First-principles data

formula  method  remark  result
a-Sb31Se56S13  r²SCAN  a learned potential made the glass  static dielectric constant 26.1
amorphous Zn68Sn25In7 oxide  r2SCAN with HSE06's shift  a learned potential made the glass  refractive index (633 nm) 2.083
amorphous 48.1Al2O3-28.1HfO2-23.7TiO2 (mol%)  r²SCAN  a learned potential made the glass  static dielectric constant 12.9
a-As39Sb17In13S31  r²SCAN  a learned potential made the glass  static dielectric constant 20.9
amorphous Al64P27Si9 oxide  r²SCAN  a learned potential made the glass  static dielectric constant 5.55
amorphous 80HfO2-20MgO (mol%)  r2SCAN+rVV10  a learned potential made the glass  ρ 8.652 g/cm^3; Young's modulus E 141 GPa; average cation coordination number 6.12; mean bond length 2.093 Å; formation energy E_f -3.62 eV/atom
amorphous 63HfO2·37ZrO2  r2SCAN with HSE06's shift  a learned potential made the glass  theoretical Tauc optical gap 5.21 eV; refractive index (633 nm) 2.135
amorphous Ta55Hf29Zr16 oxide  r²SCAN  a learned potential made the glass  static dielectric constant 20.4
amorphous 69.9SnO2-9.3Al2O3-14.2ZnO-6.6HfO2 (mol%)  r2SCAN+rVV10  a learned potential made the glass  ρ 6.317 g/cm^3; Young's modulus E 134 GPa; average cation coordination number 5.59; mean bond length 2.030 Å; formation energy E_f -2.08 eV/atom
a-Ge23As19Te58  r2SCAN+D3  a learned potential made the glass  energy of formation 0.0748 eV/atom
amorphous 60In2O3-40MgO (mol%)  r²SCAN  a learned potential made the glass  static dielectric constant 14.3
amorphous 56.2ZrO2-35.7TiO2-8.1La2O3 (mol%)  r2SCAN with HSE06's shift  a learned potential made the glass  theoretical Tauc optical gap 4.42 eV; refractive index (633 nm) 2.246
amorphous Al82Hf12Si6 oxynitride with 25% N  r2SCAN with HSE06's shift  a learned potential made the glass  theoretical Tauc optical gap 4.67 eV; refractive index (633 nm) 1.854
amorphous 54.6GeO2-22.7TiO2-3.1Nb2O5-19.6TeO2 (mol%)  r²SCAN  a learned potential made the glass  static dielectric constant 11.3
amorphous 61.3HfO2-15.6Al2O3-23.1ZrO2 (mol%)  r²SCAN  a learned potential made the glass  static dielectric constant 17.4
a-Ge40Sb14Si6Se20.4S19.6  r2SCAN+D3  a learned potential made the glass  theoretical band gap E_g excluding band-tail states 1.23 eV
a-Al0.54Hf0.46O1.034N0.464  r²SCAN  a learned potential made the glass  static dielectric constant 14.4
a-As34Ge30Te36  r2SCAN with HSE06's shift  a learned potential made the glass; this method failed a lab check: Tauc gap, between like materials  theoretical Tauc optical gap 0.656 eV
amorphous 14.1GeO2-5.4Nb2O5-2.7Al2O3-77.8TeO2 (mol%)  r²SCAN  a learned potential made the glass  static dielectric constant 19.8
amorphous 56In2O3·29Ga2O3·15Al2O3  r2SCAN with HSE06's shift  a learned potential made the glass  refractive index (633 nm) 1.991
amorphous 73.4SiO2-20.9Al2O3-5.7B2O3 (mol%)  r2SCAN with HSE06's shift  a learned potential made the glass  theoretical Tauc optical gap 6.70 eV; refractive index (633 nm) 1.519
amorphous 78.5ZnO-4.7In2O3-9.4WO3-7.3SnO2 (mol%)  r²SCAN  a learned potential made the glass  static dielectric constant 14.7
amorphous 80TiO2·20SiO2  r²SCAN  a learned potential made the glass  static dielectric constant 21.1
amorphous 43.9Al2O3-22.8La2O3-24.6SiO2-8.8Ta2O5 (mol%)  r²SCAN  a learned potential made the glass  energy of formation -3.261 eV/atom